At the TASK on r²SCAN geometries level, the (0001) lamella of four cubic-stacked layers in InP [P6_3mc] (both boundaries taken together, periodic images 55 Å apart) (remark: not checked against measurements; a shift away from the gap comes only from the repetition) shows a theoretical band gap narrowing of 0.037 eV, a valence band edge relative to the perfect crystal's of -0.003 eV and a conduction band edge relative to the perfect crystal's of -0.040 eV.
At the TASK on r²SCAN geometries level, the intrinsic stacking fault on (111) in BP [F-43m] (repeated every 45 Å) (remark: not checked against measurements; a shift away from the gap comes only from the repetition) shows a theoretical band gap narrowing of 0.021 eV, a valence band edge relative to the perfect crystal's of 0.064 eV and a conduction band edge relative to the perfect crystal's of 0.043 eV.